Computed values

## Zn-on-Al substitutional defect near the amorphous Al$_2$O$_3$/amorphous InGaZn$_4$O$_7$ heterointerface, 5-coordinated site (all O) in amorphous InGaZn$_4$O$_7$, 0.4 Å away from interface 1
r2SCAN results
remark: one site in one model; the glass itself may hold the carrier; the same calculation in HSE06 missed its lab check
transition level above valence band of amorphous InGaZn4O7 (0/-1): 0.05 eV